DFT results

PBEsol+DMFT predicts that V4GaSnC2 in P-6m2 has a largest lasting magnetic moment of any d shell in the paramagnetic regime of 0.195 μB, a largest equal-time local magnetic moment of any d shell of 1.825 μB and a quasiparticle mass enhancement 1/Z of 1.225.
PBEsol+DMFT predicts that IrNi2MgB in P4/mmm has a largest lasting magnetic moment of any d shell in the paramagnetic regime of 0.049 μB, a largest equal-time local magnetic moment of any d shell of 0.978 μB and a quasiparticle mass enhancement 1/Z of 1.302.